Simulation summary

| compound | space group | functional | result |
|---|---|---|---|
| CoOF | Pmn21 | r²SCAN+U | volume 10.5 Å3/atom |
| orthorhombic magnesium diselenite | Pbcn | DFT-HSE06 | calculated band gap 4.40 eV |